Simulation summary

DFT-r2SCAN gives MnCo2Pt8 in C2/m, No. 12 a saturation magnetic polarisation Js of 0.77 T and a degree of spin polarisation at the Fermi energy of -13 %.
DFT-r2SCAN gives HfFe2Al5 in I4/mmm, No. 139 a Hf 5d projected DOS at the Fermi level (states/eV per Hf atom) of 0.56, a Fe 3d projected DOS at the Fermi level (states/eV per Fe atom) of 1.11 and an Al 3p projected DOS at the Fermi level (states/eV per Al atom) of 0.14.